DFT results

[DFT-PBE] cuprostibite (Cu2Sb): ΔH_f = 0.0 eV atom⁻¹; vs lab value: formation enthalpy = -11.7 kJ/mol (298 K)
[r²SCAN+rVV10] H3MnO3 in #9: ρ = 3.29 g/cm^3, N(E_F) = 0.034 per eV per atom